(0001)-oriented 1T-TiSe<sub>2</sub> surface; the study of adsorption in BEEF-vdW (on RPBE's structures); σ(E<sub>ads</sub>) of OOH from the BEEF-vdW ensemble: 0.28 eV